First-principles data

| Compound | System | Theory | Remark | Result |
|---|---|---|---|---|
| amorphous InGaZnO4 (a-InGaZnO4) | In atom (bonded to 5 O at 2.09 to 2.24 Å), quenched structure 7, no defects | HSE06 on r2SCAN geometries | such values missed their lab check, which had only other elements; a learned potential made the glass | quadrupole coupling constant C_Q of ¹¹⁵In -165 MHz |
| subsurface interstitial B under the Al/Sc-terminated Al3Sc(111) surface | 1.1 B atoms/nm², most stable site 2.15 to 4.3 Å deep | BEEF-vdW on rescaled rev-vdW-DF2 geometries | the same calculation in rev-vdW-DF2 missed its lab check on pure metals; a host atom moved far off its site | incorporation energy of B with μ_B = E(BH3) − 3/2 E(H2) (gas-phase molecules, negative when exothermic) 0.29 eV; E − E(B on surface) 0.48 eV |
| CH3CCH3(ads) → CH3CCH2(ads) + H(ads) on TiN(100) with mixed N/Ti termination | - | r2SCAN+rVV10//rev-vdW-DF2 | the same calculation in rev-vdW-DF2 missed its lab check | forward activation barrier from the adsorbed reactant 1.05 eV |
| bare NiSi(010), in the setting Pnma, whose b is the shortest axis | F atom (bonded to Si of the surface) of adsorbed atomic F, coverage 0.89 per nm² | r2SCAN+rVV10 | the thin slab distorts; the surface is metastable, as it has a lower form | r(F_ads–Si_surf) 1.61 Å; height h above the top non-H atom of the adsorbate-free slab 1.6 Å |
| SiO2(101) (α-cristobalite, 4.9 NH2/nm²) | reaction N-H* + ZrCl4 → N-ZrCl3* + HCl (first ligand exchange), computational cell spanning 1.63 nm^2 | HSE06-D3(BJ)//r2SCAN+rVV10 with a ωB97M-V cluster correction | not checked against measurements; the surface is metastable, as it has a lower form | adsorption energy E_ads of the reactant (negative = exothermic) -1.87 eV; E(separated products) − E(separated reactants) -0.52 eV; reaction energy ΔE_r before product desorption, referenced to the separated reactants -0.78 eV; energy of desorption of the volatile reaction product 0.27 eV |
| Rh_Cu defect 3.5 Å beneath the Al-terminated (001) surface of θ-CuAl2 | - | rev-vdW-DF2 | this method missed its lab check on pure metals | substitution energy of Rh for Cu relative to bulk Rh and bulk Cu -1.72 eV |
| adsorbate-free monoclinic ZrO2(-111) | reaction Hf(NMe2)4 → Hf(NMe2)3* + NMe2* (dissociative adsorption), 1.33 nm² simulation cell | rev-vdW-DF2//r2SCAN+rVV10 | r2SCAN+rVV10 missed its lab check on barriers; a higher saddle may lie on the way | surface reaction barrier from the adsorbed reactant, E_act 0.82 eV; saddle-point energy relative to the separated reactants -2.26 eV; activation energy for the back reaction 0.39 eV |
| Cl-terminated Si(100)-(2×1), one Cl per surface dimer atom | reaction aniline → NHPh* + H* (by N-H scission, opening one of the surface's Si-Si bonds), 1.18 nm² periodic slab model | rev-vdW-DF2//r2SCAN+rVV10 | not checked against measurements | ΔE_rxn (separated reactants → adsorbed products, surface annealed) 0.19 eV |
| gaseous VO2Br⁻ | doublet, anion of: bromodioxovanadium | ωB97X-D3(BJ) | - | E_ZPE 0.177 eV |
| zincblende Al0.75Sc0.25N with 12.5% In cation substitution | cell and ions relaxed to zero stress, single Al30Sc12In6N48 SQS cell | r2SCAN+rVV10 | - | mean atomic charge of Al from Bader analysis 2.48 e; mean atomic charge of Sc from Bader analysis 1.87 e; mean atomic charge of In from Bader analysis 1.49 e; mean atomic charge of N from Bader analysis -2.21 e |
| bare RuAl (110) substrate | C atom (in C5MoO5; bonded to O and Mo; one of 2 alike) of reacted Mo(CO)6 (split into C5MoO5 (on Al and Ru) and CO (on Al and Ru)), coverage 1.00 × 10¹⁴ cm⁻² | PBEsol ΔSCF on r2SCAN+rVV10 geometries | not checked against measurements; other products may be lower | C 1s core-level shift (work function of the adsorbate-free surface added) with respect to C bound to O and Mo in gaseous molybdenum hexacarbonyl -2.82 eV |
| bare Cu(100) | ordered monolayer of the phosphonic acid C11H25O3P (R-PO(OH)2 → RPO3H* + ½ H2, R = undecyl), 3.94 molecules per nm², 1 per cell | optB88-vdW on rev-vdW-DF2 geometries | not checked against measurements; noisy by about 0.05 eV | work function of the bare surface 4.87 eV |